crystal  symmetry  system  theory  remark  result
TiNiLi$_2$O$_4$  P2/m  -  r2SCAN+U  -  computed least direct gap 2.16 eV
Ba2SiSe2S2  P21/m  -  HSE06  -  computed band gap 3.71 eV
AlRuSc  Cmcm  -  r²SCAN  -  volume 16.6 Å³ per atom
Ni$_2$SrAs$_2$  I4/mmm  -  r²SCAN  -  formation energy -0.73 eV per atom
Ba8CdZn15O24  Fmm2  -  r2SCANh  -  volume 13.4 Å³ per atom
FeLa$_3$O$_6$  Cmc2$_1$  -  r2SCAN+U  -  bulk modulus 123 GPa
ZnAg$_2$SiS$_4$  I$\bar{4}$  -  r²SCAN  -  formation energy -0.61 eV per atom
NbPd$_{23}$Sr$_8$O$_{32}$  Imm2  (011) slab  r²SCAN  -  surface energy 1.41 J/m²
Ti$_8$Al$_7$SbN$_{16}$  P$\bar{1}$  -  r²SCAN  -  magnetic moment 0.00 μB per atom
GdTl$_3$Br$_6$  C2  -  r2SCAN+rVV10  the magnetic order is undecided  magnetic moment 0.70 μB per atom
CuAu-type GaInP$_2$  -  -  HSE06 with spin-orbit coupling where it matters, at 300 K  -  density-of-states mass of the holes in HSE06 0.51 mₑ
AlZr$_4$C$_2$  Cmcm  (001) slab  r²SCAN  -  adsorption energy of H by r2SCAN -1.43 eV
lithium aluminum telluride  I$\bar{4}$2d  -  the Wannier-Mott model (on r2SCAN's masses and permittivity)  by the Wannier-Mott model  computed binding energy of the exciton that the optical gap counts 0.09 eV
Sc$_4$N  C2/c  (001) slab  r2SCAN+rVV10  -  surface energy 1.38 J/m²
CuZrGe  Pnma  -  r²SCAN  -  density 7.81 g/cm³; energy above competing phases -39 meV/atom; cohesive energy 5.12 eV/atom; states at Fermi level 0.40 per eV per atom
In3VO6  R-3  -  r²SCAN  -  volume 12.4 Å³ per atom
AsTe$_2$  C2  -  HSE06  -  computed band gap 0.29 eV
Ca3Au2Bi2  Immm  (001) surface  r2SCAN+rVV10  -  surface energy 0.54 J/m²
Cd$_2$Cu$_2$Ba$_2$S$_5$  C2/m  (10$\bar{1}$) slab  r2SCAN+rVV10  -  surface energy 0.53 J/m²
Al$_2$CoTa$_3$C  Fd$\bar{3}$m  -  r²SCAN  -  bulk modulus 229 GPa
Ga$_2$CdCl$_8$  Pc  (010) slab  r2SCAN+rVV10  -  ionization energy 8.19 eV
InPd$_2$Th$_2$  P4/mbm  neutral vacancy on the thorium sublattice, Th-rich  r²SCAN  -  formation energy 3.25 eV
SnRh$_5$Hf$_2$  Pbam  -  r²SCAN  -  bulk modulus 214 GPa
perovskite LuGaO3  Pnma  -  HSE06  -  magnetic moment 0.00 μB per atom
Cd$_3$HgTe$_4$  P$\bar{4}$3m  -  the study of doping limits (r2SCAN+rVV10, against HSE06's band edges)  -  n-type doping limit below the conduction-band bottom -0.13 eV; p-type doping limit above the valence-band top -0.15 eV; lower doping limit -0.15 eV
Co$_4$La$_3$Si$_4$  I$\bar{4}$3m  -  PBEsol  the magnetic order is undecided  magnetic moment 0.09 μB per atom
AuSc$_2$  Pnma  face: (1 0 0), rich: Sc  r²SCAN  -  surface energy of the lowest termination of (100) at the Sc-rich limit 1.30 J/m²; work function of the lowest termination of (100) at the Sc-rich limit 2.82 eV
InZnAsTe  Pmn2$_1$  -  HSE06  -  computed band gap 1.16 eV
SnCdAg$_2$Se$_3$S  Cm  (010) slab  r²SCAN  on (010), next to Cd and Se  barrier to splitting adsorbed H2 in r2SCAN 0.97 eV; barrier to splitting gaseous H2 in r2SCAN 0.888 eV; transition-state energy for splitting H2 in r2SCAN 0.89 eV
ScHf2N3  P-3m1  (0001) surface  BEEF-vdW, on RPBE's structures  -  adsorption energy of H by BEEF-vdW -1.31 eV
Au$_3$Pd$_4$  R$\bar{3}$m  -  r²SCAN  -  bulk modulus 168 GPa
GaCd$_2$CuTe$_4$  I$\bar{4}$2m  -  DD-r2SCANH with spin-orbit coupling  -  computed band gap 1.10 eV